Calculated properties

Formula; Case; Theory; Remark; Energy of the corresponding bulk at the same strain with respect to unstrained monoclinic (P21/c) bulk [meV per cation]
free-standing (011) slab of polar orthorhombic (Pca21) HfO2 with 8 cation layers; polar axis along c, under -1.5% biaxial strain, clean surfaces labeled by the as-cut polarization; r2SCAN on r2SCAN+rVV10 geometries; not checked against measurements; 87.2
free-standing Hf0.5Zr0.5O2 slab (parent phase: tetragonal P42/nmc, orientation: (100), cation layers: 8); Miller indices referred to a 3.6 × 3.6 × 5.2 Å cell, alternating Hf and Zr planes, under -1.5% biaxial strain, clean surfaces; r2SCAN+rVV10; not checked against measurements; 109.5
free-standing (100) slab of nonpolar orthorhombic (Pbcn) ZrO2 with 6 cation layers; orientation referred to a 5.0 Å × 5.6 Å × 5.2 Å cell, in-plane strain εxx = εyy = +1.5%, uncovered faces; one-shot HSE06 on r2SCAN+rVV10 orbitals and geometries; not checked against measurements; 100.9